We ran DFT (r2SCAN) on rock-salt TiN (Fm-3m) and found that its bulk modulus is 297 GPa. Measurements on it find a bulk modulus of 292 GPa.
We ran DFT (r2SCAN) on orthorhombic Sc₂Hg₃In₃ (Pmmm, No. 47) and found that its bulk modulus is 72 GPa.
When orthorhombic LaAl (Cmcm, No. 63) is calculated with DFT (r2SCAN), the bulk modulus is 55 GPa.
When Na2MgTl (F-43m) is calculated with DFT (r2SCAN), the bulk modulus is 22 GPa.